{"compound": "RbAu₃Si", "space_group": "R3m", "system": "(112̄0) surface, slab thickness = 10.2 Å", "method": "GGA-PBEsol", "specific surface energy [J m-2]": 0.60}
{"compound": "AgCu₅", "space_group": "Cmmm", "system": "point defect Au_{Cu} (site 2 of 3), 1 of 30 replaced", "method": "r2SCAN+rVV10", "N(E) within ~0.4 eV of EF [states/eV per atom]": 0.281}
{"compound": "ZrGe₂N₄", "space_group": "Cc", "system": "substitutional vanadium on the zirconium site, 1 of 4 replaced", "method": "HSE06 hybrid DFT", "theoretical largest Eg near the Fermi energy [eV]": 2.271, "theoretical E_LUMO − E_HOMO [eV]": 2.271, "net magnetic moment of the simulation cell (spin only) [Bohr magnetons]": 1, "maximum local spin moment [Bohr magnetons]": 0.799}
{"compound": "MgVI₄", "space_group": "P2/m", "system": "2D slab, 1L", "method": "rVV10", "E_vac − E_CBM [eV]": 3.53}
{"compound": "Nb₄Mo", "space_group": "I4/m", "method": "r2SCAN meta-GGA", "N(E) within ~0.2 eV of EF [states/eV per atom]": 1.123}
{"compound": "Zn₈Se₄Te₃S", "space_group": "R3m", "method": "HSE06 hybrid DFT", "theoretical band gap [eV]": 1.65}
{"compound": "Fe₃CoNi", "space_group": "P4mm", "system": "(110) surface, slab thickness = 5.2 Å", "method": "HSE06 hybrid DFT", "total magnetic moment per atom [μB/atom]": 2.39}
{"compound": "Sc₂Rh₃Ga", "space_group": "P3̄m1", "system": "(101̄0) surface, slab thickness = 3.8 Å", "method": "GGA-PBEsol", "electron work function [eV]": 3.99}
{"compound": "WC-type RuB", "method": "PBEsol+DMFT", "largest long-lived d-shell local moment in the paramagnetic state [Bohr magnetons]": 0.078, "largest unscreened (instantaneous) d-shell local moment [Bohr magnetons]": 1.507}
{"compound": "LaPd₂Au", "space_group": "Pmma", "system": "point defect Hf_{La}, 1 of 8 replaced", "method": "PBEsol+DMFT", "remark": "doubtful: differences from other cells or methods may come from unequal k-meshes, smearings or other settings", "largest unscreened (instantaneous) d-shell local moment [Bohr magnetons]": 0.724}
{"compound": "elpasolite Rb₂NaErF₆", "system": "point defect Lu_{Er}, 1 of 4 replaced", "method": "HLE16", "net magnetic moment of the simulation cell (spin only) [Bohr magnetons]": 9, "maximum local spin moment [Bohr magnetons]": 2.582}
{"compound": "PuBr₃", "space_group": "Cmcm", "system": "2D slab, layer count 2", "method": "LDA (VWN)", "remark": "doubtful", "theoretical band gap [eV]": 0.00}